HSE gives CaZnO2 (Pnma, #62) an ε∞ of 3.74, a refractive index n of 1.93, a birefringence δ of 0.016, a R (below Eg) of 0.101 and an electronic polarisability of 5.42 Å³ per formula unit.